We ran RPBE against the same mixture relaxed again on Y5SnTe5 (yttrium tin telluride) (C2/m) (compare: mixture) and found that its energy in RPBE above the mixture of its competing phases is -8 meV per atom. When hexagonal perovskite Ba5Nb4O15 is calculated with r2SCAN meta-GGA, the formation energy is -3.22 eV per atom. We ran r2SCAN meta-GGA on TiGeSi (Cmcm) and found that its formation energy is -0.47 eV per atom. When the (110) surface plane of güggenite (Cu2MgO3) is calculated with r2SCAN meta-GGA, the adsorption energy of whole H2O in r2SCAN is -1.02 eV.